4H-SiC, F_C, 4H polytype, hexagonal (h) C site, neutral, 1 unpaired electron, F relaxed off the site, 1e20 defects/cm³, 300 K, relaxation-time approximation by HSE06 (partly with r2SCAN force constants) + T-matrix and Boltzmann transport (remark: the same calculation in r2SCAN missed its lab check; leaves out scattering by the defect's spin or reorientation; may not be converged in the phonon mesh; from a small supercell, whose images affect the defect strongly; rough, as a distortion around the defect is nearly unstable) => phonon frequency (below which 50% of the heat is carried) 2.4 THz, phonon mean free path (below which 50% of the heat is carried) 1800 nm